Computed values

formula	system	functional	d_min(C–H) [Å]	longest C-H bond distance [Å]	length of the C–O bond [Å]	bond length d(C-C) [Å]	vertical offset Δz from the highest non-H atom of the pre-adsorption surface [Å]
α-cristobalite SiO2(101) slab with single (Q3) silanols at a coverage of 4.9 nm⁻²	C atom (in a molecule with no bond to the surface; bonded to 2 H, O and C; one of 4 alike) of intact adsorbed Si(OEt)4, coverage 0.61 × 10¹⁴ cm⁻²	r²SCAN+rVV10	1.09	1.10	1.45	1.51	2.5